{"formula": "substitutional C at the S site in a freestanding 2H-MoS2 monolayer under a compressive biaxial strain of 2%", "xc": "HSE06", "remark": "a lower bound, as the guest's own compounds aren't counted; not checked against measurements", "E_f(q=0) under Mo-rich conditions with graphite as the C reference [eV]": 2.56, "E_f(q=0) under S-rich conditions with graphite as the C reference [eV]": 4.00}